crystal & space group & system & theory & remark & highest stable charge [e] & lowest stable charge [e] \\
\hline
C & Fd-3m & N on C's site next to P on C's site & DFT-HSE06 & shallow levels aren't counted & 2 & 0 \\